{"compound": "monoclinic ZnGe(PO4)2", "space_group": "C2/m", "method": "DFT-r2SCAN", "ε(0)": 12.5}
{"compound": "cubic Ba2AlRuO6", "space_group": "Fm-3m", "method": "r2SCAN and HSE06", "ε(0)": 28.3}
{"compound": "rhombohedral Ba2MgB6O12", "space_group": "R-3", "method": "DFT-r2SCAN", "ε(0)": 7.3}
{"compound": "orthorhombic dicesium pentasulfide (Cs2S5)", "space_group": "P212121", "method": "r2SCAN and r2SCAN+rVV10", "ε(0)": 6.1}
{"compound": "monoclinic HfTeO5", "space_group": "C2/c", "method": "DFT-r2SCAN", "ε(0)": 15.5}
{"compound": "alpha-quartz-type gallium orthoarsenate", "method": "DFT-r2SCAN", "ε(0)": 6.0}
{"compound": "tetragonal SrAu2O4", "space_group": "I41/a", "method": "DFT-r2SCAN", "ε(0)": 9.6}
{"compound": "orthorhombic BaGeN2", "space_group": "Cmce", "method": "DFT-r2SCAN", "ε(0)": 17.1}
{"compound": "monoclinic AuIn5Te8", "space_group": "C2", "method": "r2SCAN and r2SCAN+rVV10", "ε(0)": 13.7}
{"compound": "Sn3S4", "space_group": "C2/m", "method": "r2SCAN and r2SCAN+rVV10", "ε(0)": 36.7}
{"compound": "cubic Ba2AgBi", "space_group": "Fm-3m", "method": "r2SCAN and r2SCAN+rVV10", "ε(0)": 38.2}
{"compound": "Sr4TiRuO8", "space_group": "Cmmm", "method": "PBEsol+U", "ε(0)": 28.9}
{"compound": "tetragonal Zr2TiNi4Sb4", "space_group": "I-42m", "method": "DFT-r2SCAN", "ε(0)": 23.2}
{"compound": "monoclinic Ca5NbN5", "space_group": "Cm", "method": "DFT-r2SCAN", "ε(0)": 15.9}
{"compound": "monoclinic FeInGaF6", "space_group": "C2", "method": "r2SCAN+U and HSE06", "ε(0)": 13.7}
{"compound": "monoclinic Rb2WCl6", "space_group": "C2/m", "method": "r2SCAN+U+rVV10 and HSE06", "ε(0)": 5.8}